First-principles data

Formula & Space group & Case & expt. & Functional & Remark & Result \\
\hline
columbium & - & (110) surface slab, about 9 Å thick, with Au for the outermost Nb & - & GGA-PBE & - & mean nearest-neighbor separation 2.793 Å; thickness d from the bottommost to the topmost atom 6.796 Å; nearest-neighbor distance between a substituted site and the rest of the film 2.824 Å \\
(110)-oriented fluorite-type platinum dialuminide surface & - & 8.3 Å film & - & GGA-PBEsol & - & density of states within about 0.2 eV of the Fermi energy 0.437 states/eV per atom \\
CoPtNi & I4mm & - & - & GGA-PBEsol & - & lattice parameter a 2.623 Å; unit-cell parameter c 10.57 Å; calculated density 14.29 g/cm³; mean nearest-neighbor separation 2.494 Å; shortest nearest-neighbor distance 2.440 Å \\
Sc3CuAu2Si3 & Amm2 & - & - & vdW-DF2 & - & cell volume per atom 18.3 Å³/atom \\
Ga8Te2Se5S & P3m1 & Br substituting for Te (site 2 of 2), 16.7% Br & - & PBE+D3(BJ) & doubtful & net spin magnetization integrated over the cell 0.486 Bohr magnetons; largest single-site spin moment (m_max) 0.022 Bohr magnetons \\
rock-salt caesium iodide & - & - & CsI (CsCl type, Pm-3m): shear modulus = 7.37 GPa (286 K, Hill average from single-crystal constants, ultrasonic pulse); CsI (Pm-3m): Young's modulus = 18 GPa; CsI (cubic, Pm-3m): Poisson's ratio = 0.27 (293 K, polycrystal average from single-crystal data) & r²SCAN & - & modulus of rigidity (Hill average) 4.63 GPa; E_VRH 11.98 GPa; elastic modulus C11 24.12 GPa; elastic modulus C12 2.57 GPa; elastic modulus C44 2.41 GPa; VRH Poisson's ratio 0.295 \\
Ru & Fm-3m & - & - & GGA-PBE & - & density of states within about 0.2 eV of the Fermi energy 1.114 states/eV per atom; mean Fermi velocity ⟨vF⟩ 6.648 10⁵ m/s \\
(100)-oriented LaNiBN surface & P4/nmm, #129 & 5.6 Å film & - & r²SCAN & doubtful: it includes the strain energy of another functional's geometry & surface energy σ 1.70 J m-2 \\
vacancy-ordered double perovskite Cs2WCl6 & Fm-3m & (110) surface, 3.6 Å film & - & PET-OMat-S (machine-learned potential) & - & surface energy σ 0.09 J m-2 \\
InVSe4 & P2/m, #10 & two-dimensional crystal, 1 layer & - & GGA-PBEsol & - & work function φ 5.62 eV \\
RbBr & - & (001) film, about 10 Å thick, with Ag for the outermost Rb & - & rSCAN & - & valence band maximum below the vacuum level 7.12 eV \\
Zn4TeSe2S & P-42m & - & - & GLLB-SC & - & CBM effective mass 0.14 m₀ \\
LiBi & P4/mmm & (110) surface, 4.7 Å film & - & AM05 & - & work function φ 3.13 eV \\
(001)-oriented Nb3Au2 surface & I4/mmm, #139 & 7.6 Å film & - & GGA-PBEsol & - & work function φ 4.84 eV \\
(100)-oriented CsBaI3 surface & Pnma, #62 & 9.1 Å film & - & r²SCAN & - & electron affinity (EA) 2.09 eV \\
diantimony tritelluride & R-3m, #166 & neutral antisite Te on the Sb sublattice, under -1% of biaxial strain in the (0001) plane, 35-atom cell & - & revPBE+D3(BJ) & doubtful & net spin magnetization integrated over the cell 0.000 Bohr magnetons; largest single-site spin moment (m_max) 0.000 Bohr magnetons \\